Calculated properties

[SCAN] L10 CrPt [P4/mmm, #123]: density of states within about 0.4 eV of the Fermi level = 0.988 states/eV per atom, largest spin moment on one atom = 2.847 μB; vs experiment: CrPt (CuAu (L1_0) type, P4/mmm): ordered moment = 2.24 μB (for Cr, 298 K, neutron diffraction)
[HSE12+SOC] ordered Ta₀.₅Nb₁.₅CAs [P3m1, #156]: calculated band gap = 0.00 eV